Calculated properties

Al₅C₃N (No. 194)
functional: DFT (r2SCAN)
electron band mass: 0.37 mₑ

NpAgLi₂O₆ (No. 12)
functional: DFT (r2SCAN)
remark: Its Ag is formally divalent, but has no moment here. Opposed spins weren't tried, and may lie lower and have a far wider gap, so this state and its values may be false
average QTAIM atomic volume of Li: 3.1 Å3
average QTAIM atomic volume of Ag: 16.5 Å3
average QTAIM atomic volume of Np: 13.4 Å3
average QTAIM atomic volume of O: 14.7 Å3

NiC8H12S4 (P-1)
functional: r²SCAN+rVV10
second-order elastic constant C11: 20.6 GPa
second-order elastic constant C12: 4.9 GPa
second-order elastic constant C13: 4.6 GPa
second-order elastic constant C22: 32.4 GPa
second-order elastic constant C23: 12.8 GPa
second-order elastic constant C33: 18.1 GPa

Sn₆NiHo₂ (No. 65)
functional: DFT (r2SCAN)
average net Bader charge per Ho atom: 1.45 e
average net Bader charge per Ni atom: -0.53 e
average net Bader charge per Sn atom: -0.39 e

RbTl5Cl6 (C2/m)
functional: r²SCAN+rVV10
electron effective mass m_e* at 17° from c: 0.44 mₑ
electron effective mass along [010]: 0.49 mₑ
m_n* at 17° to the bc-plane normal: 0.50 mₑ

ordered Mg₀.₅Zn₀.₅Pd₂ (No. 12)
functional: DFT (r2SCAN)
formation energy from the elements: -0.5 eV per atom

Rh₃Y₇ (No. 186)
functional: DFT (r2SCAN)
minimum Y–Rh interatomic distance: 2.81 Å

Rb2Tl3NpS6 (C2/m)
functional: r²SCAN+rVV10
effective hole mass along a direction tilted 8° from the normal to the a–b plane: 1.1 mₑ
effective mass of holes in the b direction: 2.4 mₑ
m_h* (8° from a): 3.0 mₑ

W₂Sc₂C₃ (No. 12)
functional: DFT (r2SCAN)
second-order elastic constant C46: -10.5 GPa

C20H12N2O2 (P-1)
functional: r²SCAN+rVV10
formation energy from the elements: -0.1 eV per atom

Ir₂TiHfLa (No. 119)
functional: DFT (r2SCAN)
average net Bader charge per La atom: 1.49 e
average net Bader charge per Hf atom: 1.44 e
average net Bader charge per Ti atom: 1.34 e
average net Bader charge per Ir atom: -2.13 e

CuPd₁₅Mg₄ (No. 123)
functional: DFT (r2SCAN)
imaginary dielectric function ε_2 (interband only) at 3 eV: 10
imaginary dielectric function ε_2 (interband only) at 5 eV: 4.9

LaMg9Pd2 (I41/amd)
functional: DFT (r2SCAN)
magnitude of the Pd quadrupole coupling constant: 33.8 MHz
highest Pd NQR frequency: 10.1 MHz

NaCa2BiCl8 (P2/m)
functional: r²SCAN+rVV10 shifted to the HSE06 gap
threshold energy for direct absorption of 1 per micrometer: 4.64 eV
calculated absorption onset energy minus bandgap: 0.00 eV
threshold energy for direct absorption of 10 per micrometer: 4.85 eV
absorption coefficient at 589 nm from direct transitions: 0.00 per μm
maximum theoretical PV efficiency for a 0.5-micrometer-thick absorber (direct absorption only): 0.0 %

iridium(III) selenide (No. 167)
functional: DFT (r2SCAN)
bulk modulus B_0: 150 GPa

BaSr2Au4 (Immm)
functional: DFT (r2SCAN)
spectral width of the hyperbolic regime: 0.00 eV
mean ε2 over 800–2500 nm (interband only, no Drude term): 19